{"formula": "H2 adsorbed on Al/Ru-terminated RuAl(110)", "xc": "detailed balance with unit sticking on r2SCAN+rVV10//rev-vdW-DF2", "remark": "the same calculation in rev-vdW-DF2 missed its lab check on binding energies; the slab's lower magnetic state isn't used", "log10(k_des/s⁻¹) at 200 °C": 4.7, "log10(k_des/s⁻¹) at 300 °C": 6.4, "log10(k_des/s⁻¹) at 400 °C": 7.5}
{"formula": "rock-salt MgO with 8 Sr for Mg in 16 formula units", "case": "one quasi-random cell, stress-free, space group P1, pseudocubic axes a ≤ b ≤ c", "xc": "r2SCAN+rVV10", "remark": "this method missed its lab check", "soft-mode frequency (E ∥ c) [cm-1]": 258}
{"formula": "Al(CH3)3(ads) on Al3Ta(110) (Al-term., 8.6 CH3O/nm² preadsorbed)", "case": "simulation cell of 1.4 nm² in the surface plane", "xc": "r2SCAN+rVV10//rev-vdW-DF2", "remark": "the layer has a lower arrangement that the search missed; a rough estimate, and no saddle; the path's top lies elsewhere", "energy barrier for the molecule to penetrate the adlayer, relative to the gas phase [eV]": 2.12}
{"formula": "pristine Cu(100)", "case": "Mg atom (in C5H5Mg; bonded to 5 C, and to 4 Cu of the surface) of reacted MgCp2 (split into C5H5Mg (on Cu) and C5H5 (on Cu)), adsorbate coverage of 0.99 per nm²", "xc": "r2SCAN+rVV10", "remark": "other products may be lower", "Mg-C bond length (min) [Å]": 2.34, "largest bond length d(Mg–C) [Å]": 2.35, "length of the shortest bond from magnesium to surface copper [Å]": 2.69, "longest adsorbate–surface Mg–Cu bond [Å]": 2.79, "vertical distance above the highest heavy atom of the adsorbate-free surface [Å]": 2.1}
{"formula": "fluorinated wurtzite ZnO(10-10), with 11.9 F per nm²", "case": "ligand transfer F* + SiH4 → H* + SiH3F, which hands H to a top Zn atom (originally bonded to 4 F and 1 O), 1.34 nm² cell", "xc": "transition-state theory on ωB97M-V//r2SCAN+rVV10", "remark": "r2SCAN+rVV10 missed its lab check on barriers; the surface is metastable, as it has a lower form", "common logarithm of the reaction frequency per free site in s⁻¹ at 150 °C, gas supplied at 1 Torr": -3.1, "common logarithm of the reaction frequency per free site in s⁻¹ at 250 °C, gas supplied at 1 Torr": -2.1, "common logarithm of the reaction frequency per free site in s⁻¹ at 350 °C, gas supplied at 1 Torr": -1.3, "log10 k_ads→TS (s⁻¹) at 150 °C, adsorbed state as reactant": 3.2, "log10 k_ads→TS (s⁻¹) at 250 °C, adsorbed state as reactant": 4.8, "log10 k_ads→TS (s⁻¹) at 350 °C, adsorbed state as reactant": 5.9}
{"formula": "thermal cobaltocene/HCHO process depositing Co on Co(0001)", "case": "doses: 10 Pa for 2 s then 100 Pa for 10 s, with 5 s purges", "xc": "a mean-field microkinetic model on RPBE//rev-vdW-DF2 (worse than guessing on published processes)", "remark": "this model missed its lab check; the model has no sink for the precursor's carbon, so any that stays limits growth; saturation is unsure, as dense layers rebuild the surface; no growth of Co, with solid C favoured; that may be false, as this functional puts deposition too far uphill", "net growth per cycle of cobalt at a deposition temperature of 300 °C [atoms/nm²]": 0.00}
{"formula": "Ru at the Σ3 (112)[1-10] symmetric tilt grain boundary in fcc Ir", "case": "substituting for Ir, 1.38 solute atoms per nm²", "xc": "DFT-r2SCAN", "remark": "the solute's site lies off the boundary plane", "shortest Ru–Ir interatomic distance [Å]": 2.65, "Bader charge on the ruthenium solute [e]": 0.37, "Δδ_n (normal expansion, relative to clean GB) [Å]": -0.01}
{"formula": "non-crystalline InGaZnO4", "case": "reaction Zn-O + HCl → Zn-Cl + H-O of one molecule with one Zn-O bond, at one 1.92 Å bond picked for a low transition state, with the attacked Zn bonded to 4 O, and the leaving O to 2 Ga and 1 Zn at angles of 122° and 123° to the bond, before the molecule comes", "xc": "r2SCAN+rVV10", "remark": "a learned potential made the glass", "net charge on the attacked Zn by Bader partitioning [e]": 1.31, "net Bader charge on the departing O [e]": -1.29}
{"formula": "A-La2O3", "case": "carbon atom occupying a lanthanum lattice site, total magnetic moment 1 μB for q = 0 and 0 μB for q = -1, metastable configuration at q = 0", "xc": "DFT-r2SCAN", "remark": "it has rearranged away from the named sites; one charge is never the lowest (negative U); one vibration describes it poorly; such values missed their lab check", "S_HR in charge state 0, from the geometry of charge state -1": 45, "effective vibrational energy ħΩ of the charge 0 state along the 0/-1 configuration coordinate [meV]": 33, "S_HR in charge state -1, from the geometry of charge state 0": 37, "effective vibrational energy ħΩ of the charge -1 state along the 0/-1 configuration coordinate [meV]": 47}
{"formula": "amorphous In2O3 (a-In2O3)", "case": "O atom (bonded to 4 In; to 3 In without the defect; 2.53 Å from the defect) at interstitial H (charge -1; as H on metal; nearest metals In at 1.7 Å, In at 3.1 Å, In at 3.1 Å, In at 3.2 Å and In at 3.5 Å)", "xc": "DFT-r2SCAN", "remark": "such values missed their lab check; a learned potential made the glass; usually not the lowest form at this charge; includes a lasting rearrangement of the glass", "nuclear quadrupole coupling constant C_Q of ¹⁷O [MHz]": 1.71, "electric field gradient asymmetry parameter": 0.23}
{"formula": "h-BN", "sg": "P6_3/mmc, #194", "case": "nitrogen-site vacancy next to a carbon atom occupying a boron lattice site, at the measured lattice, charge -1, spin 1/2, about C1 symmetry, nucleus: B with 3 N at 1.46 to 1.56 Å, 3.03 Å from the atom with the most spin", "xc": "DFT-HSE06", "remark": "this charge is never the stable one", "nuclear quadrupole coupling constant of ¹¹B [MHz]": 3.22, "asymmetry parameter η": 0.25, "N↑ − N↓ in the atom's Voronoi cell [electrons]": 0.019, "l = 1 component of the spin population in the atom's PAW sphere [electrons]": 0.008}
{"formula": "transition state of the gas-phase protolysis Rh(CH2CHCHCH2)Cp + CH3OH → Rh(CH2CHCHCH2)(CH3O) + CpH", "case": "via the spin-singlet route", "xc": "ωB97X-D3(BJ)", "interatomic distance R(Rh-C) of the cleaving bond [Å]": 2.34, "Mayer bond order of the breaking Rh–C bond": 0.82, "interatomic distance R(H-O) of the cleaving bond [Å]": 1.28, "Mayer bond order of the breaking H–O bond": 0.34, "length of the forming Rh–O bond [Å]": 2.02, "BO_Mayer(Rh–O) of the forming bond": 0.39}
{"formula": "amorphous multicomponent oxide with In, Ga and Zn cations in a mole ratio of 1:1:4", "case": "O atom (bonded to 2 Ga and 1 Zn; 3.22 Å from the defect) at an O vacancy (charge +2; the missing O was bonded to 1 Ga and 2 Zn; nearest metals Zn at 2.1 Å, Zn at 2.3 Å, Ga at 2.9 Å, Zn at 3.1 Å and Zn at 3.2 Å)", "xc": "DFT-r2SCAN", "remark": "not checked against measurements; a learned potential made the glass; without the cell's charged background, about 0.2 eV higher per unit of positive charge; with the core hole its sign may differ", "initial-state O 1s core-level shift (CLS) from the mean O binding energy in the defect-free film [eV]": 0.46, "initial-state O 1s core-level shift (CLS) from the same atom's binding energy in the pristine structure [eV]": 0.19}
{"formula": "zinc-blende InP", "case": "chromium atom occupying an indium lattice site, global-minimum configuration found for each charge state", "xc": "DFT-HSE06", "relaxation volume ΔV_rel of the 0 charge state [Å^3]": -11.1, "lower bound over defect orientations of the formation energy change per unit tensile biaxial strain in the (001) plane, defect charge 0 [meV/%]": 11, "max. slope of formation energy vs. (001) biaxial tensile strain across orientational variants of the defect, charge 0 [meV/%]": 61, "minimum ∂E_form/∂ε over orientations, uniaxial tension along [110] with lateral relaxation, charge state 0 [meV/%]": -23, "strain derivative of the defect formation energy for uniaxial stress along [110] (tensile strain positive), charge state 0, maximum over defect orientations [meV/%]": 34}
{"formula": "bare C54-TiSi2(001)", "case": "surface Ti atom (bonded to 10 Si, and to C of the adsorbate; 2.1 Å below the adsorbate-free surface's top heavy atom) beside reacted CF (split into C (on Si and Ti) and F (on Ti)), coverage 0.64 per nm²", "xc": "r2SCAN ΔSCF on r2SCAN+rVV10 geometries", "remark": "its lab check passed, but had no case like this; the thin slab distorts; the surface is metastable, as it has a lower form; other products may be lower", "Ti 2p3/2 CLS relative to the substrate component [eV]": 0.35, "initial-state Ti 2p3/2 chemical shift referenced to the substrate signal [eV]": 0.46, "final-state term of ΔE_B(Ti 2p3/2) relative to the substrate peak [eV]": -0.11}
{"formula": "aluminum antimonide AlSb", "sg": "F-43m, #216", "case": "fully relaxed (111)[1-10] shear deformation", "xc": "DFT-r2SCAN", "strain energy at 21% shear strain [meV/atom]": 100.1, "strain energy at 24.5% shear strain [meV/atom]": 132.2, "strain energy at 28% shear strain [meV/atom]": 166.4, "strain energy at 31.5% shear strain [meV/atom]": 201.6, "strain energy at 35% shear strain [meV/atom]": 236.7}
{"formula": "pristine AlN(10-10)", "case": "C atom (in C10H24N3W; bonded to 3 H and C; one of 6 alike) of reacted W(NtBu)2(NMe2)2 (split into C10H24N3W (on Al and N) and C2H6N (on Al)), adsorbate coverage of 0.59 per nm²", "xc": "r2SCAN ΔSCF on r2SCAN+rVV10 geometries", "remark": "not checked against measurements; other products may be lower", "core-level C 1s binding-energy shift (relative to C bonded to 3 H and C in gaseous W(NtBu)2(NMe2)2) [eV]": 0.15, "initial-state part of the C 1s shift (relative to C bonded to 3 H and C in gaseous W(NtBu)2(NMe2)2) [eV]": 1.02, "final-state (screening) part of the C 1s shift (relative to C bonded to 3 H and C in gaseous W(NtBu)2(NMe2)2) [eV]": -0.87}
{"formula": "elementary step (CH3)2NNH2* → N(CH3)2* + NH2* over Ru(0001) in the presence of 2.9 preadsorbed CH2CHCH2 species per nm²", "case": "simulation cell of 1.02 nm² in the surface plane", "xc": "optB88-vdW//rev-vdW-DF2", "remark": "the same calculation in rev-vdW-DF2 missed its lab check on clean surfaces' barriers; any barrier to entering the layer is left out", "E_TS − E(gas-phase reactant) [eV]": -0.74}
{"formula": "dimerized Ge(100)-(2×1) slab with one Ge–SH and one Ge–H bond per dimer (all Ge–SH on the same side of the row)", "case": "band of the bend of SH bonded to Ge (2 modes per cell) at the reacting site before the step S-H* + MoO2Cl2 → S-MoO2Cl* + HCl, lateral cell size 1.3 nm²", "xc": "r2SCAN+rVV10", "minimum harmonic wavenumber among the band's modes [cm-1]": 729, "ν̃_harm of the band's highest-wavenumber component [cm-1]": 736}
{"formula": "o-Hf0.5Zr0.5O2(100) on a-SiO2", "case": "Hf atom (bonded to 6 O at 1.96 to 2.82 Å and 1 H at 1.98 Å; bonded to the added H; 1.3 Å into the orthorhombic Hf0.5Zr0.5O2 from the interface) at an O vacancy with added H (charge +1; 0.4 Å into the orthorhombic Hf0.5Zr0.5O2 from the interface) in a stack", "xc": "r2SCAN ΔSCF on HSE06 geometries", "remark": "atoms' shifts narrowly missed their lab check; one small model of the interface; the alloy is an ordered stand-in; includes a wider rearrangement of the stack; the frozen core made Hf's shifts 21% too large in test molecules", "ΔE_B(Hf 4f) relative to the mean defect-free o-Hf0.5Zr0.5O2 line [eV]": -0.04}
{"formula": "nickel silicide NiSi2", "sg": "Fm-3m, #225", "case": "molybdenum atom occupying a nickel lattice site", "xc": "DFT-r2SCAN", "net Bader charge of molybdenum [e]": -0.30, "magnetic moment on the Mo atom [μB]": 0, "defect relaxation volume [Å^3]": 7.5, "minimum Mo-Si distance [Å]": 2.42}
{"formula": "W at the Cu/TiN coincidence phase boundary with (111) planes facing each other and N-terminated TiN", "case": "areal solute density 1/0.66 nm⁻², commensurate 4:3 surface cells, θ = 30°, ε(TiN) = -2.4%, -2.4%", "xc": "DFT-PBEsol", "remark": "the same calculation in r2SCAN missed its lab check; an idealized interface, with no sites tried inside the TiN; the two sides sheared, so it depends on the coverage", "Rice-Wang change in work of separation per solute atom, solute on the Cu fracture surface (negative if embrittling) [eV]": 2.04}
{"formula": "amorphous In-Ga-Zn oxide (In:Ga:Zn = 4:1:1)", "case": "O atom (bonded to 4 In; 3.30 Å from the defect) at an O vacancy (charge +2; the missing O was bonded to 3 In and 2 Zn; nearest metals In at 2.3 Å, Zn at 2.5 Å, In at 2.5 Å, Zn at 2.5 Å and In at 2.6 Å)", "xc": "HSE06 on r2SCAN geometries", "remark": "such values missed their lab check; a learned potential made the glass; includes a lasting rearrangement of the glass", "nuclear quadrupole coupling constant C_Q of ¹⁷O [MHz]": -2.26}
{"formula": "Zn diffusion along the coincidence interface of Mo(001) with TiN(001)", "case": "8:9 coincidence cell, rotation angle 45°, TiN strained by -0.7% and -0.7%", "xc": "DFT-PBEsol", "remark": "the same calculation in r2SCAN missed its lab check; an idealized interface", "substitutional zinc energy relative to the most stable zinc state there [eV]": 0.00}
{"formula": "AlN with dual cation substitution by Sr (8.33%) and Hf (8.33%) in the layered-hexagonal (h-BN-type) phase, layers held planar", "case": "fully relaxed, single Al40Sr4Hf4N48 SQS", "xc": "r2SCAN+rVV10", "remark": "not checked against measurements", "energy difference from the wurtzite phase, E − E_wurtzite [meV per formula unit]": 262.5}
{"formula": "TiN", "sg": "Fm-3m", "case": "ordered alloy with Si on 1 of 8 N sites, neutral Ti8N7Si cell of symmetry Fm-3m, in tension along [100], other stresses relaxed", "xc": "DFT-r2SCAN", "energy relative to the unstrained structure at 15% tensile strain [meV/atom]": 193.2, "energy relative to the unstrained structure at 17.5% tensile strain [meV/atom]": 237.8, "energy relative to the unstrained structure at 20% tensile strain [meV/atom]": 280.3}
{"formula": "polar orthorhombic (Pca21) HfO2 with La on 6.25% of the cation sites and compensating vacancies on 1.56% of the O sites", "case": "clamped to the polar phase's (001) plane at -1% biaxial strain, in its own lowest orientation, one quasi-random Hf30La2O63 cell", "xc": "HSE06 on r2SCAN+rVV10 geometries", "remark": "not checked against measurements", "energy relative to the polar orthorhombic Pca2_1 film [meV per formula unit]": 0.0}
{"formula": "hydroxylated (101) face of α-cristobalite SiO2 with 4.9 OH nm⁻² present as single silanols", "case": "band of the O-H stretch of hydrogen-bonded OH bonded to Si (the highest in wavenumber of 3 such; one mode per cell) at the reacting site after the step O-SiMe3* + Sn(NMe2)4 → O-Sn(NMe2)3* + SiMe3(NMe2) (earlier: SiMe3(NMe2) binds at O-H and loses NMe2 as HNMe2), lateral cell size 1.6 nm²", "xc": "r2SCAN+rVV10", "remark": "such values missed their lab check in r2SCAN+rVV10; the product may have lower forms", "ω_harm [cm-1]": 3599, "harmonic vibrational frequency upon H-to-D isotopic substitution [cm-1]": 2622}
{"formula": "α-Al2O3", "sg": "R-3c, #167", "case": "oxygen-site vacancy next to an yttrium atom occupying an aluminum lattice site, charge 0, atom: Y with 9 O at 2.08 to 3.04 Å, part of the defect", "xc": "PBEsol ΔSCF on r2SCAN geometries", "remark": "such values missed their lab check, which had only other elements", "Y 3d XPS chemical shift vs. Y on the Al site (q = 0) [eV]": -0.17}
{"formula": "gas-phase reaction Rh(Me-amd)(CO)2 + NH2 → Rh(CH3NC(CH3)NCH2)(CO)2 + NH3", "case": "Me-amd: N,N'-dimethylacetamidinate", "xc": "transition-state theory with Eckart tunneling on r2SCAN-D4//ωB97X-D3(BJ)", "remark": "not checked against measurements; overstated, as the saddle lies below the reactants", "log₁₀ of the second-order rate constant (cm³ molecule⁻¹ s⁻¹) in the infinite-pressure limit at 100 °C": -9.9, "log₁₀ of the second-order rate constant (cm³ molecule⁻¹ s⁻¹) in the infinite-pressure limit at 200 °C": -10.8, "log₁₀ of the second-order rate constant (cm³ molecule⁻¹ s⁻¹) in the infinite-pressure limit at 300 °C": -11.3, "log₁₀ of the second-order rate constant (cm³ molecule⁻¹ s⁻¹) in the infinite-pressure limit at 400 °C": -11.7}
{"formula": "Mo substituting for Al at the Σ9 (221)[1-10] symmetric tilt grain boundary in CsCl-type NiAl", "case": "1.35 solute atoms per nm²", "xc": "RPBE", "remark": "not checked against measurements; a lower structure may exist", "most-stable-site segregation energy, bulk NiAl same-site reference, negative when bound [eV]": -0.77}
{"formula": "bare Mo(110)", "case": "band of the rock of CH3 bonded to Mo and Si (the 3rd highest in wavenumber of 3 such; one mode per cell) at the reacting site after the step SiMe3(NMe2) → SiMe3* + NMe2*, 1.1 nm² cell", "xc": "rev-vdW-DF2", "remark": "such values missed their lab check in r2SCAN+rVV10; the product may have lower forms", "ω_harm [cm-1]": 694}